Computed values

* AuPd in Pmmn: DFT (r2SCAN) volume 16.2 Å³ per atom
* Hf4Si3Ge in Pm: AM05 volume 16.9 Å³ per atom
* Cl6La5Y in Cm: r2SCAN+D3(BJ) volume 30.8 Å³ per atom
* C5MoSi3W in R3m: PET-OMat-S (machine-learned potential) volume 11.4 Å³ per atom
* Ga6P3SbAs2 in Cm: r2SCAN+rVV10 volume 22.1 Å³ per atom
* HfPdZr2 in P4/mmm: DFT (LDA) volume 19.2 Å³ per atom
* Li2ZnSnTe4 in I-42m: BEEF-vdW volume 32.3 Å³ per atom
* HfCuSi2 in P4/nmm, +2.4% biaxial strain in the (001) plane: DFT-PBEsol volume 15.1 Å³ per atom